DFT results

crystal	symmetry	theory	formation energy [eV/atom]
CoSn₃(PO₄)₄	Pm, #6	r2SCAN+U	-2.11
BaCu₂Ga	Pmmn, #59	DFT (r2SCAN)	-0.24